## Ni5Co3 (#25)
MS0 results
magnetization M: 1.1 Bohr magnetons per atom

## PdCo3Mn4 (#123)
PBEsol results
magnetization M: 2.1 Bohr magnetons per atom

## VKS2 (#160)
SCAN results
magnetization M: 0.5 Bohr magnetons per atom

## iron(III) chloride (FeCl3), ultrathin sheet
r2SCAN+rVV10 results
remark: not the ground state
magnetization M: 1.2 Bohr magnetons per atom

## YCrCo6 (P4/mmm)
LDA results
magnetization M: 0.1 Bohr magnetons per atom

## In6CuCoPd8 (#139)
SOGGA results
magnetization M: 0.1 Bohr magnetons per atom

## Fe3Ni (P2/m)
LDA (VWN) results
magnetization M: 2.0 Bohr magnetons per atom

## Co3Al2 (#166)
PBEsol results
magnetization M: 0.6 Bohr magnetons per atom